Simulation summary

Calculations on an extra Ge atom in amorphous Ni50Zr50 (relaxed from the largest voids, mean over sites) with r2SCAN (remark: a learned potential made the glass) yield a q_Bader(Ge) at the energy minimum of -1.06 e, a volume of the Bader basin of Ge at its resting site of 19.5 Å³, a local magnetic moment of Ge in the relaxed position of 0 μ_B and a separation of the germanium atom from its closest neighbor in the relaxed state of 2.38 Å.

Calculations on a Ge atom (in Cl3Ge; bonded to 3 Cl, and to Si of the surface) of reacted GeCl4 (split into Cl3Ge (on Si) and Cl (on Si)) on (2×1)-reconstructed Si(100) surface with one Si–OH and one Si–H per dimer, all Si–OH on the same side of the row (surface coverage 0.85 nm⁻²) with r2SCAN on r2SCAN+rVV10 geometries (remark: the surface is metastable, as it has a lower form; includes a rearrangement of the slab; other products may be lower) yield a Ge Bader charge (ground state) of 1.15 e, a net Bader charge of the core-ionized germanium atom, core-hole charge included of 1.16 e and a ΔN_Bader of the adsorbate (core-hole state minus ground state, overestimates charge transfer) of 0.46.

With r2SCAN on r2SCAN+rVV10 geometries, we obtain for a surface Ge atom (bonded to 3 Ge, and to P of the adsorbate; 0.5 Å below the adsorbate-free surface's top heavy atom) beside reacted PCl3 (split into Cl2P (on Ge) and Cl (on Ge)) on bare Ge(100) slab with p(2×2) dimer buckling (surface coverage 0.78 nm⁻²) (remark: other products may be lower) a Ge Bader charge (ground state) of 0.15 e and a net Bader charge of the core-ionized germanium atom, core-hole charge included of -0.20 e.

With r2SCAN on r2SCAN+rVV10 geometries, we obtain for a Ge atom (in C6H18Cl2GeSbSi2; bonded to 2 Cl and Sb, and to O of the surface) of the adsorbed product of the step O-GeCl3* + Sb(SiMe3)3 → O-GeCl2(Sb(SiMe3)2)* + SiMe3Cl (earlier: GeCl4 binds at O-H and loses Cl as HCl) on α-cristobalite SiO2(101) with 4.9 single silanols per nm² (coverage 0.61 per nm²) (remark: the product may have lower forms) a Ge Bader charge (ground state) of 1.40 e.

With r2SCAN, we obtain for amorphous Ru50Ti50 with one Ru atom replaced by Ge (arithmetic mean over sites) (remark: a learned potential made the glass) a Bader charge on the Ge atom of -0.81 e, a Bader volume of Ge of 17.9 Å³, a magnetic moment of the germanium atom, m(Ge) of 0 μ_B and a nearest-neighbor distance of Ge of 2.51 Å.

With r2SCAN, we obtain for vacancy-mediated migration of Ge in zirconium boride (No. 191) (occupying the Zr lattice site, associated with a missing Zr atom) a Bader charge on Ge at the saddle point of 0.21 e, a local magnetic moment on Ge in the transition state of 0 μ_B, a relaxation volume at the saddle point of 2.0 Å³, a minimum Ge-B distance at the transition state of 2.29 Å and a minimum Ge-Zr distance at the transition state of 2.60 Å.

Calculations on Ge migration by the vacancy mechanism in V2N (P-31m) (on V's site, paired with a vacancy of V) with r2SCAN yield a Bader charge on Ge at the saddle point of -0.03 e, a local magnetic moment on Ge in the transition state of 0.03 μ_B, a relaxation volume at the saddle point of 4.1 Å³, a minimum Ge-N distance at the transition state of 1.97 Å and a minimum Ge-V distance at the transition state of 2.45 Å.

Calculations on a surface Ge atom (bonded to 3 Si, and to B of the adsorbate; 0.4 Å below the adsorbate-free surface's top heavy atom) beside reacted BF3 (split into BF2 (on Ge) and F (on Si)) on buckled-dimer Si0.5Ge0.5(100)p(2×2) surface without adsorbates (surface coverage 0.82 nm⁻²) with r2SCAN on r2SCAN+rVV10 geometries (remark: one random arrangement of the alloy; other products may be lower) yield a Ge Bader charge (ground state) of -0.18 e and a net Bader charge of the core-ionized germanium atom, core-hole charge included of -0.87 e.